According to MACE-MPA-0 (machine-learned potential), RuNi3Cu3 in I4mm has a V/N of 11.9 Å³ per atom.

At the r²SCAN level, NbTe (niobium monotelluride) in P6₃/mmc (+2% equibiaxial strain in (11-20)) shows a V/N of 24.0 Å³ per atom.

According to r2SCAN+SOC, Pb₃Sn₃S₄Se₂ in P3m1 (-3% [11-20] uniaxial strain) (remark: doubtful: the cells may differ in a second way, such as a distortion that only some of them made, so their differences needn't come from the stated change) has a V/N of 26.7 Å³ per atom.

According to PBEsol, Ag₂CdSiS₃Te in Pc has a V/N of 23.9 Å³ per atom.